DFT results

A defect pair of a Mg atom occupying a Ga lattice site and a Si atom occupying a Ga lattice site (Mg(Ga)–Si(Ga)) in β-Ga2O3 in C2/m (charge 0, on the Ga site with 6 O at 1.94 to 2.07 Å and the Ga site with 4 O at 1.84 to 1.87 Å, atom: Mg with 6 O at 2.00 to 2.12 Å, part of the defect) was studied in r2SCAN, where its Bader charge of Mg (ground state) equals 1.69 e.